First-principles data

| crystal | theory | remark | result |
|---|---|---|---|
| CaF2 (110) on ThOTe (001) | r2SCAN+rVV10 | - | W_sep 0.239 J m-2; shortest interatomic distance across the interface 3.24 angstrom; interface dipole -0.100 eV |
| TiB2 (0001) on CaMoO4 (101) | r2SCAN+rVV10 | this method failed a lab check: work of separation | W_sep 3.15 J m-2 |
| Ir (111) on FePd (101) | r2SCAN+rVV10 | - | W_sep 4.81 J m-2; shortest interatomic distance across the interface 2.63 angstrom; interfacial contact potential 0.929 eV |
| RuAl (110) on Ag2F (01-11) | r2SCAN+rVV10 | - | W_sep 2.20 J m-2; shortest interatomic distance across the interface 1.82 angstrom; interfacial contact potential 0.108 eV |
| ferroelectric orthorhombic HfO2 (100) on Ge2As2Te5 (0001) | r2SCAN+rVV10 | - | W_sep 0.183 J m-2; shortest interatomic distance across the interface 3.06 angstrom; interface dipole 0.379 eV |
| bilayer TaOsS4 | r2SCAN+rVV10 | this method failed a lab check: work of separation | work of separation W_sep 0.363 J m-2 |
| Ag (111) on HfGe2 (021) | r2SCAN+rVV10 | - | W_sep 1.74 J m-2; shortest interatomic distance across the interface 2.52 angstrom; interfacial contact potential -0.124 eV |
| Fdd2 Ba3P4(110) on F-43m ZnS(100) | r2SCAN+rVV10 | - | W_sep 0.863 J m-2; shortest interatomic distance across the interface 2.25 angstrom; interface dipole -1.65 eV |
| P42/nmc HfO2(100) on R-3 MgTiO3(10-14) | r2SCAN+rVV10 | - | W_sep 2.11 J m-2; shortest interatomic distance across the interface 2.01 angstrom; interface dipole -0.851 eV |
| TiW (111) [bcc (111)] on TiAl3 (001) | r2SCAN+rVV10 | - | W_sep 4.12 J m-2; shortest interatomic distance across the interface 2.51 angstrom; interfacial contact potential 0.124 eV |
| V2GaC (0001) on Ni3Sn4 (100) | r2SCAN+rVV10 | - | W_sep 3.39 J m-2; shortest interatomic distance across the interface 2.34 angstrom; interfacial contact potential 0.328 eV |
| Mo5Si3 (110) on ScAl3 (110) | r2SCAN+rVV10 | - | W_sep 3.05 J m-2; shortest interatomic distance across the interface 2.45 angstrom; interfacial contact potential 0.619 eV |
| Pnnm CrB4(001) on I4/mcm KInTe2(100) | r2SCAN+rVV10 | this method failed a lab check: work of separation | W_sep 1.27 J m-2 |
| CoAl (100) on TiAl (110), fit 3 | r2SCAN+rVV10 | - | W_sep 6.54 J m-2; shortest interatomic distance across the interface 2.49 angstrom; interfacial contact potential 0.0526 eV |
| In (101) on PdAs2 (110), fit 4 | r2SCAN+rVV10 | - | W_sep 1.54 J m-2; shortest interatomic distance across the interface 2.66 angstrom; interfacial contact potential -0.818 eV |
| Rh (100) on hexagonal NbN (10-12) | r2SCAN+rVV10 | - | W_sep 5.28 J m-2; shortest interatomic distance across the interface 2.40 angstrom; interfacial contact potential 1.15 eV |
| Im-3m Cr(110) on Pnma TiSi(110) | r2SCAN+rVV10 | - | W_sep 3.54 J m-2; shortest interatomic distance across the interface 2.35 angstrom; interfacial contact potential 0.682 eV |
| Ag (110) on ScAlO3 (100) | r2SCAN+rVV10 | this method failed a lab check: work of separation | W_sep 1.06 J m-2 |
| KErS2 (10-11) on Sb2Te3 (0001) | r2SCAN+rVV10 | - | W_sep 0.228 J m-2; shortest interatomic distance across the interface 3.31 angstrom; interface dipole -0.716 eV |
| Fm-3m LaTe(100) on Im-3m V(100) | r2SCAN+rVV10 | - | W_sep 1.77 J m-2; shortest interatomic distance across the interface 2.69 angstrom; interfacial contact potential -1.16 eV |
| MgGeAs2 (110) on tetragonal GeO2 (100) | r2SCAN+rVV10 | - | W_sep 0.965 J m-2; shortest interatomic distance across the interface 1.90 angstrom; interface dipole -1.36 eV |
| TaSi2 (0001) on hexagonal CdSe (10-10) | r2SCAN+rVV10 | this method failed a lab check: work of separation | W_sep 1.27 J m-2 |
| Hf3Si2 (100) on CaCl2 (010) | r2SCAN+rVV10 | this method failed a lab check: work of separation | W_sep 0.772 J m-2 |
| Ta (110) on NaAlF4 (010) | r2SCAN+rVV10 | this method failed a lab check: work of separation | W_sep 0.325 J m-2 |